Simulation summary

| Crystal | Space group | Functional | Result |
|---|---|---|---|
| Rh6 W1 Zr1 | #123 | r²SCAN | shear modulus 153 GPa; Young's modulus 386 GPa; Poisson ratio 0.26; density 12.7 g/cm³; hydrostatic bulk modulus 266 GPa; universal anisotropy index 0.30 |
| MgPd8As2 | Cm | r²SCAN | field gradient Vzz (Mg) 1.87 ×10²¹ V/m²; field gradient's asymmetry (Mg) 0.06; quadrupole coupling size (Mg) 9.00 MHz; highest NQR line (Mg) 2.70 MHz; field gradient Vzz (As) -5.67 ×10²¹ V/m²; field gradient's asymmetry (As) 0.64 |
| S1 Te1 Zr1 | #6 | r2SCAN+rVV10 | unscreened plasma energy of free electrons 2.93 eV; least unscreened plasma energy over polarisations 0.69 eV; lowest plasmon 18.69 eV; sunlight absorbed by an opaque piece 61 %; daylight through a 10 nm film 40 %; width of hyperbolic range 0.76 eV |
| B3 Be2 K1 O7 | #15 | r²SCAN | gap slope with pressure 116 meV/GPa; calculated gap slope with log volume -5.38 eV; calculated least direct gap slope with log volume -5.05 eV; hydrostatic bulk modulus 46.6 GPa |
| huntite-type gadolinium aluminum borate | - | r²SCAN | mean Bader basin volume (Gd) 14.1 Å³; mean Bader basin volume (Al) 3.2 Å³; mean Bader basin volume (B) 1.4 Å³; mean Bader basin volume (O) 12.7 Å³ |
| ZrMn3B2 | P6/mmm | r²SCAN | absorption of a small sphere in water (400 to 700 nm) 14 μm²/μm³; absorption of a small sphere in water (700 to 1350 nm) 5.2 μm²/μm³ |
| Au2 Si2 Y1 | #129 | r²SCAN | colour CIELAB (L*) 80; colour CIELAB (a*) -2; colour CIELAB (b*) 3; colour CIELAB (C*) 3 |
| K2HgSnO4 | C2 | r²SCAN | volume 17.7 Å³ per atom |
| Ca4 Mn1 O5 | #87 | HSE | calculated band gap 4.43 eV |
| Ag2 Mg1 Sr2 | #15 | r²SCAN | volume 29.4 Å³ per atom |
| Ag2AuGeTe4 | I-42m | r2SCAN+rVV10 | field gradient Vzz (Te) 40.9 ×10²¹ V/m²; field gradient's asymmetry (Te) 0.31 |
| O8 Rb1 Se2 Tl3 | #164 | r2SCAN shifted to the HSE06 gap | refractive index at 589 nm (across c) 1.90; refractive index at 589 nm (along c) 1.93 |